First-principles data

formula; symmetry; system; method; remark; isotropic ²⁷Al hyperfine coupling a [MHz]; axial ²⁷Al hyperfine coupling b (A∥ = a + 2b) [MHz]
wurtzite AlN; P63mc; Hf on Al's site next to Li on Al's site, charge +1, spin 1, about Cs symmetry, nucleus: Al with 4 N at 1.87 to 1.89 Å, 1.89 Å from the atom with the most spin, mean of 2 alike, the lower in isotropic coupling's size of 2 such; r2SCAN on HSE06 geometries; the isotropic part lacks core polarization; -13.7; 0.46
α-Al2O3; R-3c; C on Al's site next to a vacancy of Al, charge +2, spin 2, about C1 symmetry, nucleus: Al with 6 O at 1.83 to 2.01 Å, 1.86 Å from the atom with the most spin; DD-PBE0 on HSE06 geometries; "the ground state is unsure; the isotropic part lacks core polarization"; -7.38; 0.33